Task: estimate the DD-PBE0 on HSE06 geometries result for a Mo-for-Zr substitution (MoZr) in m-ZrO$_{2}$ (charge 0, spin 1, about C1 symmetry, nucleus: Zr with 7 O at 2.06 to 2.26 Å, 3.45 Å from the atom with the most spin) (remark: hardly checked against measurements for such a metal; the isotropic part lacks core polarization).
Answer: anisotropic component (A∥ − A$_{iso}$)/2 of the ⁹¹Zr hyperfine tensor -0.39 MHz